Calculations on monoclinic Cd2MgTe4Zn (No. 8) (+1.5% equibiaxial strain in (010)) with PET-MAD-S 1.6 (machine-learned potential) yield a mean atomic volume of 33.6 Å^3/atom.
With rMS-RPBEl, we obtain for CdAsS2Br (C2/m) (remark: doubtful: it relaxed to a cell whose proportions differ from the given one's by over 8%) a mean atomic volume of 28.1 Å^3/atom.
Calculations on BaLaNO (Cm) with vdW-DF2 yield a mean atomic volume of 21.4 Å^3/atom.
Calculations on orthorhombic IrNiSc2 (No. 65) with HSE06 hybrid DFT yield a mean atomic volume of 16.1 Å^3/atom.